Calculated properties

* near-interface H interstitial at HfO2 on GaN(0001), 0.1 Å into the GaN from interface 2, the N face, (000-1), of GaN against HfO2, bonded to 1 N at charge +1, bonded to 3 Hf at charge -1, Fermi level at the VBM of GaN, against H2 molecules: HSE06 (remark: one site in one model; not checked against measurements) formation energy, charge state +1 -2.68 eV